First-principles data

Task: estimate the PBEsol result for N-site Se (Se_N) (next to 2 Hf, 2 Ti and 2 Zr) in Hf₂ZrTiN₄ (I4/mmm) (on 1 of 16 sublattice sites).
Answer: lattice parameter along the a axis 4.511 Å, lattice parameter c 9.044 Å, average bond length at the dopant site (6 nearest neighbors) 2.486 Å and change in cell volume per atom 4.391 %

Q: What does PBE give for IrPd (R3̄m)?
A: The lattice parameter along the a axis is 2.762 Å, the lattice parameter c is 26.97 Å, the crystal density is 16.70 g cm⁻³, the mean NN distance is 2.717 Å and the closest atom–atom distance is 2.672 Å.